DFT results

reaction Al(CH3CH(CH2)CH3)(acac)* → Al(acac)* + CH3CH(CH2)CH3* on Al-terminated Ni2Al3(10-11), acac: acetylacetonate by harmonic transition-state theory on optB88-vdW//rev-vdW-DF2 (remark: the same calculation in rev-vdW-DF2 missed its lab check on barriers) => base-10 logarithm of the forward reaction rate constant in s⁻¹ at 200 °C -0.9, base-10 logarithm of the forward reaction rate constant in s⁻¹ at 300 °C 1.6, base-10 logarithm of the forward reaction rate constant in s⁻¹ at 400 °C 3.3, log10(k_rev/s⁻¹) at 300 °C, per site at unit coverages 3.8
hydroxylated wurtzite ZnO(0001) surface with 5.6 OH per nm² in bridge sites, Si atom (bonded to N and 3 C) of intact adsorbed SiMe3(NMe2), θ = 0.92 nm⁻² by r2SCAN ΔSCF on r2SCAN+rVV10 geometries (remark: not checked against measurements; the slab has an unscreened polarization field; a bond of the surface opens) => Si 2p3/2 binding energy shift with respect to Si bound to one N and 3 C in gaseous (dimethylamino)trimethylsilane -0.97 eV, initial-state Si 2p3/2 core-level shift vs. Si bonded to N and 3 C in gas-phase Me3SiNMe2 0.17 eV, final-state part of the Si 2p3/2 XPS binding-energy shift relative to Si bonded to N and 3 C in isolated SiMe3(NMe2) -1.14 eV
Si(111) slab bearing a single chemisorbed CH3 on every top-layer atom, band of the Si-C stretch of CH3 bonded to Si (9 modes per cell), 1.2 nm² per periodic cell by DFT-PBEsol (remark: not checked against measurements; rough, from few k-points) => IR band intensity per simulation cell (sum over both field directions parallel to the surface) 0.5 km/mol
CHCCHCHCCH on Rh(100) by optB88-vdW//rev-vdW-DF2 (remark: the same calculation in rev-vdW-DF2 missed its lab check on binding energies) => Gibbs adsorption energy within the harmonic approximation at 200 °C and 10 Pa -4.71 eV, Gibbs adsorption energy within the harmonic approximation at 300 °C and 10 Pa -4.37 eV, Gibbs adsorption energy within the harmonic approximation at 400 °C and 10 Pa -4.03 eV
pristine (100) face of TiN, ordered monolayer of the phosphonic acid C11H23O3P (R-PO(OH)2 → RPO3H* + ½ H2, R = undec-10-enyl), 3.74 molecules/nm², 1 per cell by optB88-vdW on rev-vdW-DF2 geometries (remark: this kind of calculation missed its lab check; such changes were mostly too negative; noisy by about 0.05 eV) => work function shift ΔΦ on coating 0.72 eV
low-cristobalite SiO2 (101) facet carrying trimethylsilyloxy groups at 2.4/nm² and OH at 2.4/nm², C atom (in a molecule with no bond to the surface; bonded to 3 H and C) of intact adsorbed Si(nPr)(OMe)3, θ = 0.61 nm⁻² by r2SCAN ΔSCF on r2SCAN+rVV10 geometries (remark: not checked against measurements; one of several forms of this termination) => core-level C 1s binding-energy shift (relative to C bonded to 3 H and C in gaseous Si(nPr)(OMe)3) -0.33 eV, initial-state part of the C 1s shift (relative to C bonded to 3 H and C in gaseous Si(nPr)(OMe)3) 0.27 eV, final-state (screening) part of the C 1s shift (relative to C bonded to 3 H and C in gaseous Si(nPr)(OMe)3) -0.60 eV
clean (-111)-oriented monoclinic ZrO2 surface, C atom (bonded to H and 3 F) of intact adsorbed CHF3, θ = 0.75 nm⁻² by r2SCAN on r2SCAN+rVV10 geometries (remark: less sure, as electrons probably drifted into a level that the hole pulls down) => Q_Bader of C (final state, incl. core-hole charge) 0.86 e, adsorbate Bader electron gain in the core-hole state (overstates charge transfer) 0.16
monoclinic HfO2 (space group P21/c), interstitial W, net spin 1 μB at charge +1 and 0 μB at charge 0 by DFT-HSE06 (remark: the spin is unsure; the host also self-traps holes; such values missed their lab check) => luminescence band width at 0 K for capture of a hole by the defect with charge 0 0.47 eV
Al2Cu (space group #140), interstitial-interstitial C–F complex, theta-phase crystal structure, 96 atomic sites per supercell by PBEsol on rescaled r2SCAN geometries (remark: not checked against measurements; the interaction reaches far, so further shells and periodic images may matter) => Eb of the most stable configuration found (Eb > 0 for attraction) 0.223 eV
AlN, vacancy–Ca complex (V(N)–Ca(Al)), charge -2, atom: Al with 3 N at 1.92 to 1.98 Å, 1.9 Å from the defect by HSE06 ΔSCF on r2SCAN geometries (remark: such values missed their lab check, which had only other elements) => Al 2p XPS chemical shift relative to the defect-free host -1.67 eV
Zn2SnO4 (space group P4122), Co on Sn's site by DD-RSH-CAM (remark: this method missed its lab check on levels) => PL FWHM (300 K, electron capture, initial charge 0) 0.73 eV
bare, unpassivated (110) In0.5Ga0.5As, N atom (bonded to 2 C and Si, and to In of the surface) of intact adsorbed SiMe3(NMe2), θ = 0.69 nm⁻² by r2SCAN ΔSCF on r2SCAN+rVV10 geometries (remark: not checked against measurements; the alloy is an ordered stand-in) => N 1s core-level shift relative to N bonded to 2 C and one Si in gas-phase SiMe3(NMe2) 0.38 eV, initial-state N 1s CLS (ref.: N bonded to 2 C and Si in gas-phase DMATMS) 2.41 eV, final-state term of ΔEB(N 1s) relative to N bonded to 2 C and Si in gaseous (CH3)3SiN(CH3)2 -2.03 eV
θ-Al2O3, vacancy–Ga complex (V(O)–Ga(Al)), charge +1, spin 1/2, on the Al site with 4 O at a mean 1.77 Å and the O site with 3 Al at a mean 1.83 Å, about Cs symmetry, nucleus: Al with 5 O at 1.83 to 1.96 Å, 3.36 Å from the atom with the most spin, mean of 2 alike by DFT-HSE06 (remark: this charge is never the stable one; the isotropic part lacks core polarization) => ²⁷Al isotropic hyperfine coupling constant 16.1 MHz, ²⁷Al dipolar hyperfine coupling b (A∥ = a_iso + 2b) 3.59 MHz
S_O near the a-HfO2/monolayer MoS2 interface, d = 0.9 Å from interface 2 into a-HfO2, local coordination 3 × Hf by r2SCAN+rVV10 (remark: one site in one model; a metastable level in HSE06; includes a wider rearrangement of the stack; the same calculation in HSE06 missed its lab check) => energy separation from the monolayer MoS2 VBM up to the (+1/0) transition level 0.74 eV
HfZrO4 (space group Pc), N on O's site next to Si on Hf's site, polar orthorhombic phase, Hf and Zr in alternate (001) planes, charge 0, spin 1/2, on the O site with 2 Hf and 1 Zr at a mean 2.11 Å, about C1 symmetry, nucleus: Si with 4 O at 1.68 to 1.98 Å and 1 N at 1.83 Å, part of the defect, 1.83 Å from the atom with the most spin by DD-PBE0 on HSE06 geometries (remark: this charge is never the stable one) => Voronoi spin population of the atom -0.011 electrons
single oxygen vacancy near the interface between (100)-oriented orthorhombic HfO2 and the amorphous SiO2 beneath it, 1.8 Å into the orthorhombic HfO2 from interface 1, total charge +1, reaction: H in the O vacancy → the vacancy + H on a nearby anion by DFT-r2SCAN (remark: one path at one site in one model; only H's modes are counted, with one too many at the saddle; not checked against measurements) => ZPE correction to Ea,fwd with ordinary hydrogen (protium) 0.021 eV, ΔE_ZPE‡ (forward, D) 0.015 eV, ZPVE correction to the reverse reaction barrier with H -0.109 eV, zero-point energy correction to the reverse barrier for deuterium -0.077 eV, zero-point energy of the products minus that of the reactants, with hydrogen 0.131 eV, difference in zero-point energy between products and reactants, with deuterium 0.092 eV
TiSi2 (space group Fddd), free-standing 1.24 nm thick (010) film, with a the shortest axis and c the longest, 18 atomic layers, both faces Si-terminated and cut 0.72 Å above the next Ti layer, with 4.9 O atoms/nm² adsorbed in an ordered layer on the top face, 300 K, current along [10-1] by RPBE on rescaled r2SCAN geometries (remark: not checked against measurements) => ballistic conductance per unit width 6.64 G₀/nm, ballistic conductance per unit area 0.412 ×10¹⁵ S/m², bulk-normalized ballistic conductance per area 0.716, ratio of electrical conductivity to that of the bulk for a common constant relaxation time 0.494, ballistic conductance ratio G/G_clean (same crystallographic direction) 0.903
(001) SnF4 surface, ligand transfer F* + Ga(CH3)3 → CH3* + GaF(CH3)2, which hands CH3 to a top Sn atom (originally bonded to 6 F), 1.65 nm² slab cell by r2SCAN+rVV10 (remark: not checked against measurements) => lowest bound-state energy found, referenced to the separated reactants -2.56 eV, ΔEr from the lowest-energy bound state found to the separated products 1.33 eV
antipolar o-ZrO2 (Pbca) with 6.25% of cation sites occupied by Y and 6.25% by V, fully relaxed Zr28Y2V2O64 supercell, one special quasi-random structure by DFT (LDA) (remark: not checked against measurements) => shortest cell edge in the pseudocubic setting 4.979 Å, length of the middle pseudocubic axis 5.027 Å, maximum pseudocubic lattice parameter 5.197 Å
amorphous oxide of Ga and Zn in the atomic ratio 2:1, O atom (bonded to 1 Ga and 2 Zn; 3.90 Å from the defect) at interstitial H (charge -1; as H on metal; nearest metals Ga at 1.6 Å, Zn at 1.8 Å, Ga at 3.0 Å, Ga at 3.1 Å and Ga at 3.2 Å) by DFT-r2SCAN (remark: not checked against measurements; a learned potential made the glass; usually not the lowest form at this charge; includes a lasting rearrangement of the glass; without the cell's charged background, about 0.2 eV higher per unit of positive charge; with the core hole its sign may differ) => initial-state oxygen 1s core-electron binding energy minus its mean value in the film without defects -0.64 eV, defect-induced initial-state shift in the O 1s binding energy of the same atom -0.08 eV
cation–anion codoped Pca2₁ ZrO2 (Al on 3.12% of cation sites, Cl on 1.56% of anion sites), fully relaxed Zr31AlO63Cl supercell, one special quasi-random structure by r2SCAN+rVV10 => cell volume per cation 34.11 Å³, average polar anion displacement relative to the fluorite structure 0.264 Å
reaction Co(Me-amd)2* + H* → Co(Me-amd)* + HMe-amd* on Co/Si-terminated CoSi2(110), HMe-amd: N,N'-dimethylacetamidine, Me-amd: N,N'-dimethylacetamidinate by RPBE//rev-vdW-DF2 (remark: this method puts whole depositions too far uphill) => reaction energy at infinite separation of the adsorbed species -2.82 eV
Co at the coherently matched interface of an h-BN bilayer with Cu(111), solute coverage 1 atom per 0.66 nm², 1:1 coincidence cell, 0° rotation, BN strained 0.7% and 0.7% by r2SCAN+rVV10 (remark: not checked against measurements; an idealized interface, with no sites tried inside the BN) => lowest segregation energy, referenced to a substitutional site in bulk Cu (negative values favour segregation) 0.01 eV
clean Ni(111), ordered monolayer of the thiol C8H18S (R-SH → RS* + ½ H2, R = octyl), 4.81 molecules/nm², 1 per cell by r2SCAN+rVV10 on rev-vdW-DF2 geometries (remark: not checked against measurements) => ΔE_rxn per molecule (vs uncoated surface + gas, negative if favourable) -2.38 eV, bare-surface work function Φ0 5.00 eV